CaRhSiN (P4/nmm), (100) surface, 3.9 Å film
functional: PBEsol
surface energy: 1.40 J/m²

CrRuIrGa (F-43m), (110) surface, 4.2 Å film
functional: r2SCAN
remark: not the ground state; doubtful
surface energy: 2.26 J/m²

RbAuSe (#63), (100) slab, t_film = 10.1 Å
functional: LDA
remark: doubtful: it includes the strain energy of another functional's geometry
surface energy: 0.30 J/m²

Sr2Ga2Ge (C2/m), (010) surface, 8.4 Å film
functional: PET-MAD-S 1.6 (machine-learned potential)
surface energy: 0.77 J/m²

Ta3Mo2Rh (#65), (010) slab, t_film = 20.1 Å
functional: HSE06
remark: doubtful: it includes the strain energy of another functional's geometry
surface energy: 3.59 J/m²

CoPd2 (#12), (001) slab, t_film = 11.9 Å
functional: HSE06
remark: doubtful: it includes the strain energy of another functional's geometry
surface energy: 1.03 J/m²

strontium zincate (#166), (11-20) slab, t_film = 5.7 Å
functional: HSE06
surface energy: 0.55 J/m²

BaSrPtSi (#160), (11-20) slab, t_film = 6.4 Å
functional: r2SCAN
surface energy: 0.63 J/m²

CaLa4Zn5 (#123), (110) slab, t_film = 7.8 Å
functional: r²SCAN+SOC
remark: doubtful: it includes the strain energy of another functional's geometry
surface energy: 0.83 J/m²

BaSbAs (#11), (010) slab, t_film = 10.7 Å
functional: PBEsol
surface energy: 0.57 J/m²

LaRhGa (#194), (11-20) slab, t_film = 4.4 Å
functional: PET-OMAD-S (machine-learned potential)
surface energy: 1.00 J/m²

IrRh2Pt (P4/mmm), (110) surface, 9.6 Å film
functional: TM
remark: doubtful: it includes the strain energy of another functional's geometry
surface energy: 3.07 J/m²

GdNiAl (#189), (10-10) slab, t_film = 11.8 Å
functional: HSE06
remark: doubtful: it includes the strain energy of another functional's geometry
surface energy: 1.46 J/m²

ZrIrP (#62), (100) slab, t_film = 9.7 Å
functional: r²SCAN+SOC
remark: doubtful: it includes the strain energy of another functional's geometry
surface energy: 2.44 J/m²

Fe5Al6 (#71), (001) slab, t_film = 11.8 Å
functional: PBEsol
surface energy: 2.15 J/m²

BaPdSi (#198), (001) slab, t_film = 13.3 Å
functional: r2SCAN
surface energy: 0.97 J/m²

V5Ir (Cmmm), (100) surface, 8.5 Å film
functional: r²SCAN+SOC
surface energy: 2.94 J/m²

CsKCd2P2 (P-3m1), (11-20) surface, 8.8 Å film
functional: PET-MAD-S 1.6 (machine-learned potential)
surface energy: 0.48 J/m²

V8Mo4Cr (#12), (110) slab, t_film = 7.6 Å
functional: SevenNet-l3i5 (machine-learned potential)
surface energy: 3.09 J/m²

Sn (Pa-3), (110) surface, 6.4 Å film
functional: r2SCAN
remark: doubtful: the cells may differ in a second way, such as a distortion that only some of them made, so their differences needn't come from the stated change
surface energy: 0.30 J/m²
experiment: Sn (I41/amd): mean surface energy 0.68 J/m² (at the melting point)

Zn3SSe2 (I-4m2), (100) surface, 5.9 Å film
functional: r2SCAN
surface energy: 0.49 J/m²

Mg2Sc6O (#225), (111) slab, t_film = 10.4 Å
functional: PBEsol
surface energy: 1.27 J/m²

rock-salt tin(II) selenide, (110) slab, t_film = 14.7 Å
functional: PBEsol+SOC
remark: doubtful: it includes the strain energy of another functional's geometry
surface energy: 0.44 J/m²

Fe3Ir (#166), (0001) slab, t_film = 5.1 Å
functional: SevenNet-l3i5 (machine-learned potential)
surface energy: 2.13 J/m²

Ra2TeF2 (#139), (100) slab, t_film = 8.9 Å
functional: r2SCAN
surface energy: 0.71 J/m²

hafnium(III) nitride (#194), (10-10) slab, t_film = 5.4 Å
functional: PBEsol
surface energy: 2.30 J/m²

Li2UN2 (#164), (11-20) slab, t_film = 3.4 Å
functional: SevenNet-l3i5 (machine-learned potential)
surface energy: 0.71 J/m²

Ca4PdIn (C2/c), (010) surface, 13.8 Å film
functional: HSE06
remark: doubtful: it includes the strain energy of another functional's geometry
surface energy: 0.51 J/m²

Ba3Ga2 (C2/c), (110) surface, 6.1 Å film
functional: rev-vdW-DF2
remark: doubtful: it includes the strain energy of another functional's geometry
surface energy: 0.39 J/m²

MgZn4S3Te2 (R3m), (11-20) surface, 8.0 Å film
functional: LDA
remark: doubtful: it includes the strain energy of another functional's geometry
surface energy: 0.36 J/m²

PdGa3Sn (#11), (010) slab, t_film = 5.8 Å
functional: HSE06
remark: doubtful: it includes the strain energy of another functional's geometry
surface energy: 0.71 J/m²

TiPtAuCu (#119), (100) slab, t_film = 9.7 Å
functional: r2SCAN
surface energy: 1.89 J/m²